Simulation summary

2H-SiC (#186), B4-type starting model; GFN1-xTB (tight binding); energy relative to the R3m phase: 30.20 meV per atom